First-principles data

* KCaN3H6 in P21/c, no. 14: r2SCAN shifted to the HSE06 gap onset of direct absorption at 1 per μm 3.70 eV, theoretical onset above band gap 0.09 eV, onset of direct absorption at 10 per μm 5.85 eV, direct absorption at 589 nm 0.00 per μm, efficiency of an ideal solar cell 0.5 μm thick by direct absorption 0.5 %